Simulation summary

According to DFT-r2SCAN, Be-doped GaN (P63mc, 2.78% of Ga sites substituted, 1.2×10²¹ cm⁻³) (periodic charge-neutral doping, pristine r2SCAN lattice constants) (remark: the same calculation in HSE06 missed its lab check) has a change in m_opt with SOC relative to without SOC (undoped host, RBA, matched hole density) of 0.0 %.
At the DFT-r2SCAN level, P6_3mc GaN with a substitutional Cd_Ga concentration of 9.2×10²⁰ cm⁻³ (2.08% of Ga sites) (periodic charge-neutral doping, pristine r2SCAN lattice constants) (remark: the same calculation in HSE06 missed its lab check) shows a change in m_opt with SOC relative to without SOC (undoped host, RBA, matched hole density) of 0.0 %.
At the DFT-r2SCAN level, InAs (F-43m) with C replacing 1.56% of the As atoms (2.8×10²⁰ cm⁻³) (ordered neutral dopants, lattice constants fixed at pristine r2SCAN+rVV10 values) (remark: the same calculation in HSE06 missed its lab check) shows a change in m_opt with SOC relative to without SOC (undoped host, RBA, matched hole density) of 21 %.
At the DFT-r2SCAN level, 3C-SiC (F-43m) with Bi on 0.926% of the Si sites (4.5×10²⁰ cm⁻³) (periodic array of neutral dopants, at the undoped r2SCAN lattice) (remark: the same calculation in HSE06 missed its lab check) shows a SOC-induced change in the optical effective mass (undoped host, rigid-band approximation, same electron concentration) of 0.0 %.
At the DFT-r2SCAN level, Si:Ga (Fd-3m, [Ga] = 2.3×10²⁰ cm⁻³, 0.463% of Si sites) (periodic charge-neutral doping, pristine r2SCAN lattice constants) (remark: the same calculation in HSE06 missed its lab check) shows a change in m_opt with SOC relative to without SOC (undoped host, RBA, matched hole density) of 5 %.
At the DFT-r2SCAN level, SnO2 (P42/mnm) with F on 1.56% of the O sites (8.6×10²⁰ cm⁻³) (periodic array of neutral dopants, at the undoped r2SCAN lattice) (remark: the same calculation in HSE06 missed its lab check) shows a SOC-induced change in the optical effective mass (undoped host, rigid-band approximation, same electron concentration) of 0.0 %.
According to DFT-r2SCAN, zinc-blende SiC (3C, F-43m) with 6.25% B substitution on the C sublattice (3.0×10²¹ dopants/cm³) (periodic charge-neutral doping, pristine r2SCAN lattice constants) (remark: the same calculation in HSE06 missed its lab check) has a change in m_opt with SOC relative to without SOC (undoped host, RBA, matched hole density) of 0.0 %.
According to DFT-r2SCAN, GaAs (F-43m) with Be replacing 1.56% of the Ga atoms (3.4×10²⁰ cm⁻³) (periodic charge-neutral doping, pristine r2SCAN lattice constants) (remark: the same calculation in HSE06 missed its lab check) has a change in m_opt with SOC relative to without SOC (undoped host, RBA, matched hole density) of 23 %.
According to DFT-r2SCAN, SiGe (F-43m) with Bi on 1.56% of the Ge sites (3.7×10²⁰ cm⁻³) (ordered alloy, periodic array of neutral dopants, at the undoped r2SCAN lattice) (remark: the same calculation in HSE06 missed its lab check) has a SOC-induced change in the optical effective mass (undoped host, rigid-band approximation, same electron concentration) of 0.0 %.
At the DFT-r2SCAN level, GaAs (F-43m) with Ge replacing 3.7% of the As atoms (8.1×10²⁰ cm⁻³) (periodic charge-neutral doping, pristine r2SCAN lattice constants) (remark: the same calculation in HSE06 missed its lab check) shows a change in m_opt with SOC relative to without SOC (undoped host, RBA, matched hole density) of 23 %.
According to DFT-r2SCAN, phosphorus-doped 4H-SiC (P6_3mc) with [P_C] = 3.8×10²⁰ cm⁻³ (0.781% of that sublattice) (periodic array of neutral dopants, site beside 4 Si (quasi-cubic), at the undoped r2SCAN lattice, site symmetry 3m) (remark: the same calculation in HSE06 missed its lab check; another form is close in energy, and other methods may prefer it) has a SOC-induced change in the optical effective mass (undoped host, rigid-band approximation, same electron concentration) of 0.0 %.
At the DFT-r2SCAN level, zinc-blende SiC (3C, F-43m) with 3.7% Te substitution on the Si sublattice (1.8×10²¹ dopants/cm³) (ordered neutral dopants, r2SCAN lattice parameters of the pristine host, site symmetry -43m) (remark: the same calculation in HSE06 missed its lab check; another form is close in energy, and other methods may prefer it) shows a SOC-induced change in the optical effective mass (undoped host, rigid-band approximation, same electron concentration) of 0.0 %.
According to DFT-r2SCAN, InP (F-43m) with C on 6.25% of the P sites (1.2×10²¹ cm⁻³) (periodic array of neutral dopants, at the undoped r2SCAN+rVV10 lattice) (remark: the same calculation in HSE06 missed its lab check) has a change in m_opt with SOC relative to without SOC (undoped host, RBA, matched hole density) of 4 %.
At the DFT-r2SCAN level, Ge (Fd-3m) with As on 1.56% of the Ge sites (6.8×10²⁰ cm⁻³) (periodic array of neutral dopants, at the undoped r2SCAN lattice, conduction band edge taken at L) (remark: the same calculation in HSE06 missed its lab check) shows a SOC-induced change in the optical effective mass (undoped host, rigid-band approximation, same electron concentration) of 0.0 %.
According to DFT-r2SCAN, SnO2 (P42/mnm) with Sb on 4.17% of the Sn sites (1.1×10²¹ cm⁻³) (periodic array of neutral dopants, at the undoped r2SCAN lattice) (remark: the same calculation in HSE06 missed its lab check) has a SOC-induced change in the optical effective mass (undoped host, rigid-band approximation, same electron concentration) of 0.0 %.
According to r²SCAN on r²SCAN+rVV10 geometries, 2H-WS2 (P63/mmc) with P on 1% of the S sites (3.7×10²⁰ cm⁻³) (bulk layered crystal, periodic array of neutral dopants, at the undoped r2SCAN+rVV10 lattice) (remark: the same calculation in HSE06 missed its lab check) has a change in m_opt with SOC relative to without SOC (undoped host, RBA, matched hole density) of 0.0 %.